Calculated properties

Rb3Ta2AsS11 (Cc, monoclinic) by BEEF-vdW => calculated direct gap Eg^dir 2.02 eV [measured: optical gap 2.21 eV (powder, electronic absorption spectroscopy)]